monoclinic Al3As2O12P (space group #5), uniaxially strained by -0.8% along [001] by DFT (PBE) → energy relative to the unstrained structure 0.276 meV per atom, axial stress under uniaxial loading (tensile positive) -0.562 GPa
cubic H6Na2Pt (space group #225), (001) plane strained biaxially by +1% by rVV10 → energy relative to the unstrained structure 0.245 meV per atom, direction-averaged in-plane stress σip (positive for tension) 0.487 GPa
NaSbSeTe, sheet, +2.4% uniaxial strain along a shortest lattice vector by RPBE → energy relative to the unstrained structure 2.461 meV per atom, in-plane uniaxial stress (+ tensile, − compressive) 1.357 N/m
MgZn5O6 (space group R3), +2% biaxial strain in the (0001) plane, other dimensions held by rigid-ion Morse (force field) → energy relative to the unstrained structure 9.439 meV per atom, direction-averaged in-plane stress σip (positive for tension) 6.129 GPa
orthorhombic As5Ga4In (space group #44), +2% equibiaxial strain in (001), other strain components zero by GFN1-xTB (tight binding) → energy relative to the unstrained structure 7.542 meV per atom, direction-averaged in-plane stress σip (positive for tension) 2.382 GPa
tetragonal Al10CuPt4 (space group #139), uniaxially strained by -2.4% along [110] by SevenNet-l3i5 (machine-learned potential) → energy relative to the unstrained structure 1.060 meV per atom, axial stress under uniaxial loading (tensile positive) -0.846 GPa
α-cristobalite GeO2, (110) plane strained biaxially by +1.6% by MACE-MPA-0 (machine-learned potential) → energy relative to the unstrained structure 1.040 meV per atom, direction-averaged in-plane stress σip (positive for tension) 0.654 GPa
rhombohedral InN2Sc (space group #166), (0001) plane strained biaxially by +1.2% by DFT (PBEsol) → energy relative to the unstrained structure 4.378 meV per atom, direction-averaged in-plane stress σip (positive for tension) 5.036 GPa